Crystal, Symmetry, Theory, Result
IrPtCuAl, F-43m, r2SCAN, nearest-neighbour bond length d(Ir–Cu) 2.59 Å; nearest-neighbour bond length d(Pt–Al) 2.59 Å
Rh2LaO6, P-31m, r2SCAN, convex hull distance ΔE_hull 62 meV per atom; E_coh 5.18 eV/atom; D_calc 6.10 g/cm^3
Fe2LaBaO6, P4/mmm, r2SCAN, average on-site plus induced spin moment μ_s per Fe 4.34 μ_B
RhV2Ti2, I4/mmm, r2SCAN, worst-axis ρ_0λ 35.4 ×10⁻¹⁶ Ω m²
C14H12Cl4Sn, C2/c, r²SCAN+rVV10, nearest-neighbour bond length d(C–H) 1.08 Å; nearest-neighbour spacing d(C–C) 1.39 Å; nearest-neighbour bond length d(C–Cl) 1.74 Å; nearest-neighbour bond length d(Sn–C) 2.17 Å; nearest-neighbour bond length d(Sn–Cl) 2.41 Å
Ag3HBr4, P2_1, HSE06, computed min. direct gap 2.50 eV; computed band gap including spin-orbit coupling 2.30 eV
C2H8NCl, P2_1/m, r²SCAN+rVV10, V/N 8.6 Å^3/atom
PaAcBa2N4, P2/m, r2SCAN, protactinium 6d occupation number per atom 2.1; occupied Pa 6d band center relative to the Fermi level -2.28 eV; protactinium 5f occupation number per atom 1.5; occupied Pa 5f band center relative to the Fermi level -1.33 eV; nitrogen 2p occupation number per atom 4.1; occupied N 2p band center relative to the Fermi level -1.63 eV
In3Co2Sc3, Immm, r2SCAN, Weiss temperature 344 K
Al3LaH12, R-3m, r2SCAN, m_n* parallel to the (001) plane 1.6 m0; electron mass parallel to the c-axis 3.7 m0
Zn2Ni5La2, R-3m, r2SCAN, average Bader volume per La atom 20.1 Å^3; average Bader volume per Ni atom 14.1 Å^3; average Bader volume per Zn atom 14.8 Å^3
AgAu2Sb, Pmc2_1, r2SCAN, bare conduction-electron plasma energy E_p 6.11 eV; minimum Drude plasma frequency over polarization directions 5.96 eV; energy of the lowest-lying plasmon 10.68 eV; localised surface plasmon Q factor (−ε_1/ε_2) for 633 nm light 0.93; solar energy absorption of an opaque layer 26 %; T_lum (film thickness 10 nm) 24 %
In4CuPdSr2, Amm2, r2SCAN, shear modulus μ 26.5 GPa; Young's modulus E 67.3 GPa; Poisson's ratio 0.27; D_calc 6.76 g/cm^3; K 45.3 GPa; universal anisotropy factor A_U 0.87
ZnRh5, C2/m, r2SCAN, elastic constant C46 -30.2 GPa
Ba3Sb4, Fdd2, r²SCAN+rVV10, K/μ 1.94; longitudinal wave velocity 3.10 km s⁻¹; shear sound velocity 1.72 km s⁻¹; v_m 1.91 km s⁻¹; Debye temperature (Θ_D) 167 K; glass limit of κ_lat 0.31 W/mK
Pd4Ba3P4, Pmmm, r2SCAN, "plasma frequency 3.12 eV; square root of the mean-square Fermi velocity 5.35 ×10⁵ m/s; bulk resistivity × electron mean free path 28.7 ×10⁻¹⁶ Ω m²; ω_p,min 2.68 eV; highest plasma frequency ω_p in any direction 3.76 eV; best-axis ρλ 20.2 ×10⁻¹⁶ Ω m²"
Ta4OTe9I4, C2/c, r²SCAN+rVV10, tellurium 5p occupation number per atom 4.0; mean energy of the filled tellurium 5p states measured from the valence band edge -3.19 eV; iodine 5p occupation number per atom 5.3; mean energy of the filled iodine 5p states measured from the valence band edge -2.72 eV
Sn5In2Ir5, I4mm, r2SCAN, nearest-neighbour bond length d(Ir–Sn) 2.58 Å; nearest-neighbour bond length d(Ir–In) 2.74 Å
Sn2In3GeTe6, C2/m, r²SCAN+rVV10, density of states at the Fermi energy including spin-orbit interaction 0.39 per eV per atom
YF3, Cmcm, r2SCAN, computed min. direct gap 8.44 eV
CsTiSe3, P-1, HSE06, computed min. direct gap 1.65 eV; computed band gap including spin-orbit coupling 1.52 eV
C15H17NO3, P21, r²SCAN+rVV10, convex hull distance ΔE_hull 178 meV per atom; E_coh 4.89 eV/atom; D_calc 1.34 g/cm^3
CsLaMnCl6, P312, r²SCAN+U+rVV10, nearest-neighbour bond length d(Mn–Cl) 2.55 Å; nearest-neighbour bond length d(La–Cl) 2.79 Å; nearest-neighbour bond length d(Cs–Cl) 3.43 Å
Er3HoTl4S8, R-3m, r²SCAN+rVV10, E_form -1.74 eV/atom